Simulation summary

orthorhombic Sc3InAl2N6 (scandium indium aluminum nitride) [Pmmm] by PET-MAD-S 1.6 (machine-learned potential) → E_f -1.5 eV atom⁻¹
Ru2Si3 [I4/mmm] by HSE06 hybrid DFT → total magnetic moment per atom 0.3 μB per atom